Simulation summary

| compound | space group | case | functional | remark | result | measured |
|---|---|---|---|---|---|---|
| tetragonal Pd2Cu3 | P4/mmm | Cu-site Au (Au(Cu)) (site 2 of 4), 16.7% Au-doped | LAK | doubtful | near-Fermi-level density of states (DOS, window half-width ≈ 0.4 eV) 0.389 states/eV per atom | - |
| defect chalcopyrite ZnIn2Se4 | - | - | LDA | - | formation energy from the elements -0.57 eV per atom | - |
| β-Ga2O3 | C2/m | (100) surface, 6.0 Å film | optB88-vdW | - | theoretical band gap 2.18 eV | bulk Ga2O3 (β, C2/m): optical gap 4.7 eV (single crystal, (100) face, UV transmission) |
| monoclinic ordered Hf0.5Zr0.5N | C2/m | - | MS2 | - | near-Fermi-level density of states (DOS, window half-width ≈ 0.4 eV) 0.312 states/eV per atom | - |